Calculated properties

crystal, symmetry, case, method, remark, result
S4SnTi, "P2/m, monoclinic", "two-dimensional (2D) nanosheet, number of layers: 2", PBE+D3(BJ), -, average distance from each atom to its closest neighbor 2.464 Å; thickness between the outermost atoms 8.594 Å; mean interlayer distance 5.667 Å
Ga3PSb2, "Imm2, orthorhombic", "(100) slab, 6.2 Å thick film", r²SCAN, -, average distance from each atom to its closest neighbor 2.451 Å; vertical distance between the film's topmost and bottommost nuclei 4.806 Å; minimum interatomic distance 2.318 Å
cubic CdS, "F-43m, cubic", "(110) slab, 12.4 Å thick film", PBE, -, average distance from each atom to its closest neighbor 2.523 Å; vertical distance between the film's topmost and bottommost nuclei 10.80 Å; minimum interatomic distance 2.487 Å
PbBrI, P3m1, "sheet, 1 layer", rev-vdW-DF2, -, average distance from each atom to its closest neighbor 3.123 Å; thickness between the outermost atoms 3.603 Å; a 4.477 Å
CeCoFeP2, "I-4m2, tetragonal", "(100) slab, 5.6 Å thick film", PBE, doubtful, average distance from each atom to its closest neighbor 2.296 Å; vertical distance between the film's topmost and bottommost nuclei 4.213 Å; minimum interatomic distance 2.103 Å
L12 Pd3Sn, "Pm-3m, cubic", "(111) slab, 13.8 Å thick film", r²SCAN, -, average distance from each atom to its closest neighbor 2.802 Å; vertical distance between the film's topmost and bottommost nuclei 11.55 Å; minimum interatomic distance 2.773 Å
ordered PtGe0.5Si0.5, "Pmn21, orthorhombic", "(100) slab, 7.3 Å thick film", PBE, -, average distance from each atom to its closest neighbor 2.418 Å; vertical distance between the film's topmost and bottommost nuclei 5.935 Å; minimum interatomic distance 2.355 Å
ordered Si0.5Ge0.5O2, "Cmmm, orthorhombic", "(010) slab, 12.4 Å thick film", PBE, -, average distance from each atom to its closest neighbor 1.818 Å; vertical distance between the film's topmost and bottommost nuclei 11.77 Å; minimum interatomic distance 1.716 Å